According to LDA, a (010)-oriented monoclinic MgZn<sub>2</sub>Se<sub>2</sub>Te surface [Cm, No. 8] (film thickness 8.3 Å) (remark: doubtful: it includes the strain energy of another functional's geometry) has an E<sub>surf</sub> of 0.47 J m-2. At the r2SCAN level, a (100)-oriented tetragonal LaAg<sub>2</sub>Zn<sub>2</sub> surface [I4/mmm, No. 139] (film thickness 6.4 Å) shows an E<sub>surf</sub> of 0.99 J m-2.